harmonic transition-state theory on RPBE//rev-vdW-DF2 predicts that the reaction AlCl2F(a) → AlCl2(a) + F(a) on Al-terminated γ-TiAl(110) has a log10(kf/s⁻¹) at 200 °C of 7.5, a log10(kf/s⁻¹) at 300 °C of 8.5, a log10(kf/s⁻¹) at 400 °C of 9.3, a log10 of the reverse rate constant in s⁻¹ at 300 °C, per site at unit coverages of 11.2 and a log10 γ at 300 °C, γ = reaction probability per gas-surface collision of 0.0. DD-RSH-CAM predicts that a C-on-Hf substitution in hafnia (Pca21) (remark: a charge may not be stable) has a zero-phonon line (ZPL) for electron capture at q = +1 of 5.38 eV, an E_rel (e⁻ capture at q = +1) of 1.53 eV, an average phonon energy for electron capture in charge state +1 of 54 meV, a Huang–Rhys factor (lower bound) for electron capture in the +1 charge state of 28.0, a classical NMP barrier (e⁻ capture, initial charge state +1) of 2.43 eV and a photoluminescence peak energy for radiative recombination of a conduction-band electron with the defect in charge state +1 of 3.85 eV. HSE06-D3//r2SCAN+rVV10 gives SF4 adsorbed on the amorphous Al2O3 surface carrying 7.2 OH per square nanometre (coverage 0.90 per nm², intact) (remark: not checked against measurements; partly dissociated, with a bond stretched by over 18%; one small patch, and a learned potential made the glass; the surface is metastable, as it has a lower form; at best metastable, as a reacted form is lower in r2SCAN+rVV10) an adsorbate binding energy Eb (more negative = stronger binding) of -0.68 eV. DFT (r2SCAN) gives a Ga atom (bonded to 4 O at 1.83 to 1.86 Å) in amorphous In-Ga-Zn oxide (In:Ga:Zn = 2:1:2) (defect-free, quenched sample 2) (remark: such values missed their lab check; a learned potential made the glass; the sign means little, as η is near 1) a ⁷¹Ga quadrupole coupling constant (C_Q) of 10.0 MHz and an EFG asymmetry parameter η of 0.96. RPBE + transition-state theory with a kT/h prefactor predicts that missing O atom near the interface of amorphous SiO2 with amorphous InGaZnO4 (2.2 Å into the amorphous InGaZnO4 from interface 2, total charge 0, reaction: the O vacancy + H2 → 2 H on its cations) (remark: one path at one site in one model; an end point may not be fully relaxed; not checked against measurements) has a log10 of the ZPE-corrected forward rate constant in s⁻¹ at 125 °C of 1.0 and a log10 of the ZPE-corrected forward rate constant in s⁻¹ at 400 °C of 6.1. rev-vdW-DF2 gives CHC(O)CHCO adsorbed on Co(0001) (remark: this method missed its lab check) a formation energy (gas-phase references: CH4, H2O, H2) of 5.51 eV. binary-encounter-Bethe (BEB) theory on Hartree-Fock orbitals with an ωB97M-V threshold gives gaseous Te(iPr) (name: isopropyltellurium) (remark: not checked against measurements; a structure keeps a stray imaginary mode) an electron-impact TICS at 10 eV of 0.677 Å², an electron-impact TICS at 12 eV of 1.76 Å², an electron-impact TICS at 15 eV of 3.37 Å², an electron-impact TICS at 20 eV of 6.33 Å², an electron-impact TICS at 30 eV of 10.3 Å² and an electron-impact TICS at 50 eV of 13.1 Å². DFT (r2SCAN) gives titanium disilicide (Fddd) (C54 structure, axes b < a < c, in tension along [100], other stresses relaxed) a strain energy at 1% tensile strain of 1.4 meV atom⁻¹, a strain energy at 2.5% tensile strain of 8.3 meV atom⁻¹, a strain energy at 5% tensile strain of 30.9 meV atom⁻¹, a strain energy at 7.5% tensile strain of 64.1 meV atom⁻¹, a strain energy at 8.8% tensile strain of 83.8 meV atom⁻¹ and a strain energy at 10% tensile strain of 105.1 meV atom⁻¹. ωB97M-V//r2SCAN+rVV10 gives the reaction O-[C4H12NSi]* + HfCp2Me2 → O-Hf(C5H5)2Me* + [C4H12NSi]Me (HfCp2Me2 = bis(cyclopentadienyl)dimethylhafnium) at a full inhibitor layer of bis(dimethylamino)dimethylsilane (bound by SiMe2(NMe2)2 + H* → SiC4H12N* + C2H7N; 2.1 per nm²), less one molecule per cell, on amorphous SiO2 surface with an OH density of 4.1 nm⁻² (1.45 nm² cell) (remark: not checked against measurements; a higher saddle may lie on the way; from a constrained structure, not a true saddle; one patch of a glass that a learned potential made; the reference layer relaxed to a lower form; the slab has a lower form) an apparent barrier (transition state vs. separated reactants) of 2.07 eV and an activation energy Ea referenced to the adsorbed state of 3.03 eV. a collision-limit estimate on ωB97M-V//PBE0-D3(BJ) with Lindemann falloff predicts that the gas-phase reaction cyclo[CH(CH2CH3)CH2CH2CH2CH2] → cyclo[CH2CH2CH2CH2CH] + C2H5 (remark: not checked against measurements) has a log10 of the upper-bound rate coefficient in s⁻¹ (300 °C, 100 Pa N2 buffer gas) of -11.9. r2SCAN+rVV10 gives the reaction Ge-H* + Ge2H6 → Ge-GeH3* + GeH4 on 2×1 reconstruction of the Si0.5Ge0.5 (100) surface terminated with one hydrogen per dimerized atom (1.22 nm² cell) (remark: one random arrangement of the alloy) a dTS(H–Ge) of the bond formed in the reaction of 1.67 angstrom, a Ge-Ge separation at the saddle point (bond formed in the reaction) of 3.13 angstrom, a Ge–H separation at the saddle point for the bond that breaks of 1.91 angstrom, a transition-state distance of the cleaved Ge-Ge bond of 2.92 angstrom and a minimum possible magnitude of the transition state's imaginary frequency of 313 1/cm. r2SCAN-D4//ωB97X-D3(BJ) gives the gas-phase dissociative ionization e⁻ + WCl5(SMe2) → WCl5⁺ + Me2S + 2 e⁻ (remark: not checked against measurements) a minimum energy thermochemically required for the reaction at 0 K of 9.30 eV. r2SCAN+rVV10 gives rock salt GaN with Ti on 18.8% of the cation sites and compensating vacancies on 6.25% of the cation sites (stress-free, one quasi-random Ga36Ti9N48 cell) an ECN of Ga of 5.7, an average bond length lav of Ga of 2.090 angstrom, an ECN of Ti of 5.4, an average bond length lav of Ti of 2.056 angstrom, an ECN of N of 5.4 and an average bond length lav of N of 2.086 angstrom. RPBE on r2SCAN geometries gives dissolved Fe in NiSi (Pnma) (rich limits set by the pure elements or spontaneous vacancies, ignoring other compounds) (remark: not checked against measurements) an equilibrium interstitial diffusion activation energy Q in the Ni-rich limit, measured from its lowest-energy site of 3.03 eV and an equilibrium interstitial diffusion activation energy Q in the Si-rich limit, measured from its lowest-energy site of 3.95 eV. DFT (LDA) predicts that polar orthorhombic Hf0.5Zr0.5O2 (space group 29) with cation-site Ga at 6.25% and compensating O vacancies on 1.56% of the O sublattice ((111) film at 0% biaxial strain, one quasi-random Hf15Zr15Ga2O63 cell) (remark: not checked against measurements) has a ⟨ε^S⟩, static relative permittivity of 24.7, a static relative permittivity εr along the film normal at constant strain of 25.5, an ε∞ (mean) of 5.27, a long-axis (a) static dielectric constant, strain-clamped of 20.5, a static dielectric constant along b at fixed strain of 25.4 and a static k value along the polar c axis at fixed strain of 28.3. HSE06 on r2SCAN geometries gives an O atom (bonded to 2 In, 1 Ga and 1 Zn; 3.74 Å from the defect) at an O vacancy holding two H (charge +2; as one H on metal and a hydroxyl; the missing O was bonded to 3 In and 1 Zn; nearest metals Zn at 1.7 Å, In at 2.2 Å, In at 2.3 Å, In at 2.5 Å and Zn at 3.0 Å) in InGaZnO4 in the amorphous state (remark: such values missed their lab check; a learned potential made the glass) a ¹⁷O quadrupole coupling C_Q (eQV_zz/h) of 1.20 MHz.